chalcopyrite CuBS₂, temperature: 300, mass of: Cu, mass: 107.9 / Boltzmann equation in PET-MAD, on a structure that the potential relaxed and DFT didn't, with Cu's mass set to 107.9 / κC/(κP + κC) at T = 300 K (MLIP-based phonon BTE, mass substitution on one element): 2.56 % / MLP-BTE ratio of four-phonon to total scattering for heat-conducting modes at T = 300 K, with the mass of one atomic species altered: 11.4 % / mean free path Λ50 at which the normalized cumulative κ_lat reaches 0.5 (BTE with an ML potential, one element's mass modified, T = 300 K): 164.3 nm / a-axis phonon thermal conductivity κph at T = 300 K (Boltzmann transport, machine-learned force field, one element's mass artificially changed): 9.70 W/(m K) / κL along b at 300 K (BTE, MLIP, one element's mass modified): 9.70 W/(m K) / lattice thermal conductivity along the c axis at 300 K (BTE, machine-learning potential) with the atomic mass of one element changed: 11.50 W/(m K)